Simulation summary

We ran PET-OMAD-S (machine-learned potential) on epsilon-SnAg3 (+1.6% isotropic strain within the (001) plane) and found that its energy relative to the unstrained cell is 2.263 meV/atom and its mean in-plane stress, positive in tension is 1.305 GPa.

We ran PET-MAD-S 1.6 (machine-learned potential) on tetragonal PbCsBr2Cl (P4/mmm, no. 123) (-2% isotropic strain within the (110) plane) and found that its energy relative to the unstrained cell is 3.640 meV/atom and its mean in-plane stress, positive in tension is -0.754 GPa.

When α-trisilicon tetranitride (-1.2% isotropic strain within the (0001) plane) is calculated with GFN1-xTB (tight binding), the energy relative to the unstrained cell is 3.639 meV/atom and the mean in-plane stress, positive in tension is -4.265 GPa.

We ran PBE+D3(BJ) on monoclinic NbS2Cl2 (C2/m, no. 12) (-2.4% strain applied along the [100] axis) and found that its energy relative to the unstrained cell is 3.168 meV/atom and its uniaxial stress, positive in tension is -1.707 GPa.